Relaxed structures from a DFT study of the reaction SiH4(g) → SiH3* + H* (dissociative adsorption) at two atoms of one trimer (bare As and bare As) on clean GaAs(111)B-2×2

They can include metastable forms and reference structures, such as a clean host or a free molecule. Learned potentials proposed many of the starting structures, and made any amorphous part.

A slab (As48Ga36H22Si), relaxed in r2SCAN+rVV10 with the first 45 atoms held:
107
Lattice="13.834 0 0 6.917 11.9806 0 0 0 30" pbc="T T F"
H 3.171 0.087 6
H 5.406 1.204 6
H 12.173 2.704 6
H 10.088 4.08 6
H 12.323 5.197 6
H 5.256 6.697 6
H 17.005 8.073 6
H 5.406 9.191 6
H 12.173 10.691 6
As 4.611 0 6.51
As 11.528 3.994 6.51
As 4.611 7.987 6.51
H 11.528 0 7.4
H 1.153 1.997 7.4
H 8.07 1.997 7.4
H 4.611 3.994 7.4
H 8.07 5.99 7.4
H 14.987 5.99 7.4
H 11.528 7.987 7.4
H 8.07 9.984 7.4
H 14.987 9.984 7.4
Ga 4.611 0 8.97
Ga 11.528 0 8.97
Ga 1.153 1.997 8.97
Ga 8.07 1.997 8.97
Ga 4.611 3.994 8.97
Ga 11.528 3.994 8.97
Ga 8.07 5.99 8.97
Ga 14.987 5.99 8.97
Ga 4.611 7.987 8.97
Ga 11.528 7.987 8.97
Ga 8.07 9.984 8.97
Ga 14.987 9.984 8.97
As 0 0 9.785
As 6.917 0 9.785
As 3.458 1.997 9.785
As 10.375 1.997 9.785
As 6.917 3.994 9.785
As 13.834 3.994 9.785
As 3.459 5.99 9.785
As 10.376 5.99 9.785
As 6.917 7.987 9.785
As 13.834 7.987 9.785
As 10.376 9.984 9.785
As 17.293 9.984 9.785
Ga 13.782 -0.001 12.199
Ga 3.501 2.019 12.224
Ga 10.417 1.976 12.224
Ga 6.863 3.994 12.2
Ga 3.5 5.968 12.224
Ga 10.416 6.012 12.224
Ga 13.784 7.989 12.199
Ga 10.417 9.964 12.223
Ga 17.334 10.007 12.224
Ga 6.896 0.002 12.271
Ga 13.813 3.991 12.269
Ga 6.895 7.987 12.27
As 2.297 0.001 12.834
As 9.214 3.994 12.835
As 16.135 7.988 12.835
As 9.231 0.001 13.077
As 5.77 2.004 13.131
As 12.686 1.987 13.133
As 2.314 3.993 13.076
As 5.77 5.981 13.13
As 12.689 5.998 13.121
As 9.228 7.988 13.075
As 5.77 9.993 13.131
As 12.688 9.977 13.127
Ga 2.304 0.002 15.192
Ga 9.219 3.993 15.193
Ga 16.14 7.989 15.193
Ga 12.588 1.839 15.616
Ga 5.675 2.153 15.615
Ga 2.485 3.993 15.578
Ga 5.668 5.836 15.614
Ga 12.594 6.137 15.6
Ga 9.395 7.985 15.574
Ga 12.59 9.835 15.609
Ga 19.51 10.14 15.616
Ga 16.32 11.978 15.58
As 4.522 0.001 16.192
As 1.192 1.926 16.179
As 8.113 2.067 16.183
As 11.441 3.992 16.187
As 8.107 5.918 16.181
As 15.029 6.062 16.177
As 18.359 7.988 16.191
As 15.026 9.911 16.184
As 8.115 10.057 16.183
As 11.521 7.981 16.735
As 4.6 3.993 16.765
As 18.434 11.978 16.769
As 3.733 0.005 18.512
As 1.582 1.249 18.5
As 8.51 2.75 18.502
As 10.658 4.001 18.506
As 8.504 5.238 18.501
As 15.419 6.737 18.499
As 17.567 7.984 18.507
As 15.418 9.224 18.503
As 8.502 10.741 18.504
H 10.109 8.036 19.866
H 12.216 9.244 19.869
H 12.207 6.823 20.034
Si 11.49 8.068 20.404
H 11.43 8.171 21.884

A slab (As48Ga36H22Si), relaxed in r2SCAN+rVV10 with the first 45 atoms held:
107
Lattice="13.834 0 0 6.917 11.9806 0 0 0 30" pbc="T T F"
H 3.171 0.087 6
H 5.406 1.204 6
H 12.173 2.704 6
H 10.088 4.08 6
H 12.323 5.197 6
H 5.256 6.697 6
H 17.005 8.073 6
H 5.406 9.191 6
H 12.173 10.691 6
As 4.611 0 6.51
As 11.528 3.994 6.51
As 4.611 7.987 6.51
H 11.528 0 7.4
H 1.153 1.997 7.4
H 8.07 1.997 7.4
H 4.611 3.994 7.4
H 8.07 5.99 7.4
H 14.987 5.99 7.4
H 11.528 7.987 7.4
H 8.07 9.984 7.4
H 14.987 9.984 7.4
Ga 4.611 0 8.97
Ga 11.528 0 8.97
Ga 1.153 1.997 8.97
Ga 8.07 1.997 8.97
Ga 4.611 3.994 8.97
Ga 11.528 3.994 8.97
Ga 8.07 5.99 8.97
Ga 14.987 5.99 8.97
Ga 4.611 7.987 8.97
Ga 11.528 7.987 8.97
Ga 8.07 9.984 8.97
Ga 14.987 9.984 8.97
As 0 0 9.785
As 6.917 0 9.785
As 3.458 1.997 9.785
As 10.375 1.997 9.785
As 6.917 3.994 9.785
As 13.834 3.994 9.785
As 3.459 5.99 9.785
As 10.376 5.99 9.785
As 6.917 7.987 9.785
As 13.834 7.987 9.785
As 10.376 9.984 9.785
As 17.293 9.984 9.785
Ga 13.783 0.001 12.199
Ga 3.5 2.019 12.225
Ga 10.417 1.977 12.224
Ga 6.866 3.994 12.2
Ga 3.5 5.97 12.225
Ga 10.418 6.012 12.225
Ga 13.783 7.988 12.2
Ga 10.417 9.963 12.225
Ga 17.334 10.005 12.224
Ga 6.894 0.001 12.269
Ga 13.814 3.996 12.269
Ga 6.897 7.986 12.269
As 2.3 0.001 12.837
As 9.217 3.994 12.837
As 16.134 7.987 12.837
As 9.228 0 13.073
As 5.771 2.006 13.13
As 12.689 1.99 13.126
As 2.313 3.994 13.078
As 5.771 5.982 13.13
As 12.688 5.999 13.13
As 9.23 7.987 13.078
As 5.772 9.991 13.126
As 12.688 9.975 13.13
Ga 2.307 0.002 15.194
Ga 9.224 3.995 15.194
Ga 16.141 7.989 15.194
Ga 9.397 0.002 15.572
Ga 12.594 1.846 15.607
Ga 5.675 2.154 15.614
Ga 2.486 3.995 15.581
Ga 5.674 5.834 15.614
Ga 12.592 6.147 15.614
Ga 9.404 7.988 15.58
Ga 12.59 9.828 15.614
Ga 19.513 10.136 15.607
As 4.528 0.001 16.187
As 1.197 1.926 16.183
As 8.114 2.07 16.183
As 11.445 3.994 16.191
As 8.114 5.92 16.181
As 15.031 6.064 16.182
As 18.362 7.988 16.19
As 15.03 9.914 16.181
As 8.115 10.056 16.183
As 11.517 0 16.74
As 4.601 3.994 16.766
As 11.518 7.987 16.766
As 3.744 0.001 18.504
As 1.592 1.243 18.503
As 8.509 2.751 18.503
As 10.658 3.995 18.509
As 8.507 5.239 18.5
As 15.426 6.748 18.501
As 17.576 7.992 18.508
As 15.426 9.234 18.502
As 8.51 10.737 18.503
H 12.188 1.171 19.924
H 19.14 10.725 19.907
H 17.02 11.91 19.947
Si 18.429 11.925 20.409
H 18.452 11.915 21.893

A slab (As48Ga36H22Si), relaxed in r2SCAN+rVV10 with the first 45 atoms held:
107
Lattice="13.834 0 0 6.917 11.9806 0 0 0 30" pbc="T T F"
H 3.171 0.087 6
H 5.406 1.204 6
H 12.173 2.704 6
H 10.088 4.08 6
H 12.323 5.197 6
H 5.256 6.697 6
H 17.005 8.073 6
H 5.406 9.191 6
H 12.173 10.691 6
As 4.611 0 6.51
As 11.528 3.994 6.51
As 4.611 7.987 6.51
H 11.528 0 7.4
H 1.153 1.997 7.4
H 8.07 1.997 7.4
H 4.611 3.994 7.4
H 8.07 5.99 7.4
H 14.987 5.99 7.4
H 11.528 7.987 7.4
H 8.07 9.984 7.4
H 14.987 9.984 7.4
Ga 4.611 0 8.97
Ga 11.528 0 8.97
Ga 1.153 1.997 8.97
Ga 8.07 1.997 8.97
Ga 4.611 3.994 8.97
Ga 11.528 3.994 8.97
Ga 8.07 5.99 8.97
Ga 14.987 5.99 8.97
Ga 4.611 7.987 8.97
Ga 11.528 7.987 8.97
Ga 8.07 9.984 8.97
Ga 14.987 9.984 8.97
As 0 0 9.785
As 6.917 0 9.785
As 3.458 1.997 9.785
As 10.375 1.997 9.785
As 6.917 3.994 9.785
As 13.834 3.994 9.785
As 3.459 5.99 9.785
As 10.376 5.99 9.785
As 6.917 7.987 9.785
As 13.834 7.987 9.785
As 10.376 9.984 9.785
As 17.293 9.984 9.785
Ga 13.783 0.001 12.199
Ga 3.501 2.019 12.224
Ga 10.417 1.976 12.224
Ga 6.865 3.994 12.199
Ga 3.5 5.97 12.224
Ga 10.417 6.013 12.224
Ga 13.783 7.989 12.199
Ga 10.417 9.963 12.224
Ga 17.334 10.006 12.224
Ga 6.896 0.001 12.27
Ga 13.813 3.994 12.27
Ga 6.896 7.988 12.27
As 2.3 0.001 12.836
As 9.216 3.994 12.833
As 16.134 7.988 12.836
As 9.229 0 13.078
As 5.771 2.006 13.13
As 12.687 1.988 13.129
As 2.313 3.994 13.077
As 5.77 5.982 13.13
As 12.687 6 13.128
As 9.23 7.987 13.077
As 5.77 9.993 13.13
As 12.687 9.976 13.13
Ga 2.306 0.003 15.193
Ga 9.222 3.995 15.189
Ga 16.14 7.99 15.193
Ga 9.402 0.001 15.58
Ga 12.59 1.84 15.613
Ga 5.674 2.154 15.614
Ga 2.486 3.994 15.579
Ga 5.672 5.835 15.613
Ga 12.59 6.149 15.61
Ga 9.403 7.988 15.578
Ga 12.589 9.828 15.614
Ga 19.507 10.141 15.613
As 4.527 0.001 16.189
As 1.195 1.927 16.181
As 8.114 2.071 16.181
As 11.445 3.995 16.182
As 8.112 5.919 16.178
As 15.03 6.064 16.177
As 18.36 7.988 16.19
As 15.028 9.913 16.181
As 8.113 10.057 16.178
As 11.517 0 16.766
As 4.599 3.994 16.766
As 11.516 7.987 16.765
As 1.588 1.241 18.5
As 8.509 2.754 18.501
As 10.66 3.996 18.497
As 8.509 5.241 18.497
As 15.419 6.742 18.497
As 17.569 7.985 18.507
As 15.42 9.229 18.5
As 8.506 10.735 18.498
As 10.655 11.979 18.506
H 10.488 6.259 21.312
H 9.644 4.017 21.641
H 12.007 4.465 21.905
Si 10.645 5.013 22.099
H 10.424 5.3 23.537

A slab (As48Ga36H22Si), relaxed in r2SCAN+rVV10 with the first 45 atoms held:
107
Lattice="13.834 0 0 6.917 11.9806 0 0 0 30" pbc="T T F"
H 3.171 0.087 6
H 5.406 1.204 6
H 12.173 2.704 6
H 10.088 4.08 6
H 12.323 5.197 6
H 5.256 6.697 6
H 17.005 8.073 6
H 5.406 9.191 6
H 12.173 10.691 6
As 4.611 0 6.51
As 11.528 3.994 6.51
As 4.611 7.987 6.51
H 11.528 0 7.4
H 1.153 1.997 7.4
H 8.07 1.997 7.4
H 4.611 3.994 7.4
H 8.07 5.99 7.4
H 14.987 5.99 7.4
H 11.528 7.987 7.4
H 8.07 9.984 7.4
H 14.987 9.984 7.4
Ga 4.611 0 8.97
Ga 11.528 0 8.97
Ga 1.153 1.997 8.97
Ga 8.07 1.997 8.97
Ga 4.611 3.994 8.97
Ga 11.528 3.994 8.97
Ga 8.07 5.99 8.97
Ga 14.987 5.99 8.97
Ga 4.611 7.987 8.97
Ga 11.528 7.987 8.97
Ga 8.07 9.984 8.97
Ga 14.987 9.984 8.97
As 0 0 9.785
As 6.917 0 9.785
As 3.458 1.997 9.785
As 10.375 1.997 9.785
As 6.917 3.994 9.785
As 13.834 3.994 9.785
As 3.459 5.99 9.785
As 10.376 5.99 9.785
As 6.917 7.987 9.785
As 13.834 7.987 9.785
As 10.376 9.984 9.785
As 17.293 9.984 9.785
Ga 13.781 0.007 12.194
Ga 3.486 2.021 12.218
Ga 10.42 2.003 12.235
Ga 6.91 3.995 12.212
Ga 3.484 5.969 12.214
Ga 10.421 5.992 12.232
Ga 13.778 7.977 12.195
Ga 10.412 9.951 12.228
Ga 17.329 10.014 12.227
Ga 13.798 3.994 12.262
Ga 6.898 7.993 12.265
Ga 13.811 11.969 12.269
As 16.13 7.993 12.829
As 9.217 11.975 12.828
As 9.238 3.998 12.965
As 9.223 0.02 13.095
As 5.768 2.005 13.098
As 12.694 1.983 13.116
As 16.135 3.993 13.068
As 5.761 5.98 13.079
As 12.693 6 13.122
As 9.225 7.972 13.091
As 12.686 9.967 13.127
As 19.602 9.996 13.118
Ga 2.302 0.013 15.183
Ga 16.14 7.969 15.184
Ga 9.464 4.025 15.366
Ga 5.667 5.844 15.531
Ga 12.548 1.972 15.593
Ga 5.616 2.149 15.56
Ga 2.461 3.995 15.569
Ga 12.542 6.008 15.604
Ga 9.41 8.014 15.604
Ga 12.582 9.794 15.605
Ga 19.496 10.153 15.593
Ga 16.361 11.912 15.608
As 8.091 2.062 16.096
As 1.181 1.927 16.157
As 8.085 5.928 16.167
As 15.012 6.057 16.155
As 18.366 7.987 16.167
As 15.025 9.885 16.192
As 8.097 10.067 16.157
As 11.439 11.957 16.188
As 11.563 3.984 16.557
As 11.561 0.038 16.742
As 4.596 4.01 16.716
As 11.539 7.937 16.741
As 8.011 2.939 18.352
As 1.569 1.25 18.475
As 7.672 5.361 18.5
As 15.44 6.703 18.475
As 17.59 7.947 18.485
As 15.437 9.187 18.502
As 8.443 10.743 18.476
As 10.609 11.939 18.493
As 9.776 4.291 19.361
H 6.762 0.426 19.672
H 5.26 2.378 19.755
Si 6.634 1.873 19.946
H 8.968 4.135 20.675
H 7.186 2.233 21.271

A slab (As48Ga36H22Si), relaxed in r2SCAN+rVV10 with the first 45 atoms held:
107
Lattice="13.834 0 0 6.917 11.9806 0 0 0 30" pbc="T T F"
H 3.171 0.087 6
H 5.406 1.204 6
H 12.173 2.704 6
H 10.088 4.08 6
H 12.323 5.197 6
H 5.256 6.697 6
H 17.005 8.073 6
H 5.406 9.191 6
H 12.173 10.691 6
As 4.611 0 6.51
As 11.528 3.994 6.51
As 4.611 7.987 6.51
H 11.528 0 7.4
H 1.153 1.997 7.4
H 8.07 1.997 7.4
H 4.611 3.994 7.4
H 8.07 5.99 7.4
H 14.987 5.99 7.4
H 11.528 7.987 7.4
H 8.07 9.984 7.4
H 14.987 9.984 7.4
Ga 4.611 0 8.97
Ga 11.528 0 8.97
Ga 1.153 1.997 8.97
Ga 8.07 1.997 8.97
Ga 4.611 3.994 8.97
Ga 11.528 3.994 8.97
Ga 8.07 5.99 8.97
Ga 14.987 5.99 8.97
Ga 4.611 7.987 8.97
Ga 11.528 7.987 8.97
Ga 8.07 9.984 8.97
Ga 14.987 9.984 8.97
As 0 0 9.785
As 6.917 0 9.785
As 3.458 1.997 9.785
As 10.375 1.997 9.785
As 6.917 3.994 9.785
As 13.834 3.994 9.785
As 3.459 5.99 9.785
As 10.376 5.99 9.785
As 6.917 7.987 9.785
As 13.834 7.987 9.785
As 10.376 9.984 9.785
As 17.293 9.984 9.785
Ga 13.781 0.007 12.194
Ga 3.486 2.021 12.218
Ga 10.42 2.003 12.234
Ga 6.91 3.995 12.212
Ga 3.484 5.968 12.214
Ga 10.421 5.993 12.232
Ga 13.778 7.978 12.195
Ga 10.412 9.951 12.228
Ga 17.33 10.013 12.227
Ga 13.797 3.994 12.262
Ga 6.898 7.993 12.265
Ga 13.811 11.969 12.269
As 16.13 7.993 12.829
As 9.217 11.975 12.828
As 9.238 3.998 12.964
As 9.223 0.02 13.094
As 5.767 2.005 13.098
As 12.694 1.984 13.116
As 16.135 3.994 13.068
As 5.761 5.98 13.08
As 12.693 6.001 13.122
As 9.225 7.972 13.092
As 12.686 9.967 13.128
As 19.602 9.996 13.118
Ga 2.302 0.013 15.183
Ga 16.14 7.969 15.184
Ga 9.464 4.026 15.364
Ga 5.666 5.843 15.531
Ga 12.547 1.972 15.593
Ga 5.616 2.149 15.56
Ga 2.46 3.995 15.568
Ga 12.542 6.008 15.605
Ga 9.41 8.015 15.606
Ga 12.581 9.794 15.606
Ga 19.497 10.153 15.593
Ga 16.361 11.911 15.607
As 8.092 2.061 16.092
As 1.18 1.927 16.154
As 8.084 5.928 16.167
As 15.012 6.057 16.156
As 18.365 7.987 16.166
As 15.024 9.885 16.191
As 8.097 10.068 16.159
As 11.439 11.958 16.19
As 11.561 3.984 16.557
As 11.561 0.038 16.742
As 4.596 4.01 16.717
As 11.539 7.937 16.742
As 8.015 2.934 18.348
As 1.565 1.253 18.474
As 7.671 5.356 18.5
As 15.44 6.703 18.475
As 17.59 7.948 18.484
As 15.437 9.188 18.502
As 8.442 10.748 18.477
As 10.606 11.946 18.495
As 9.777 4.287 19.359
H 6.737 0.405 19.592
H 5.291 2.389 19.814
Si 6.656 1.84 19.94
H 8.967 4.127 20.672
H 7.257 2.12 21.263
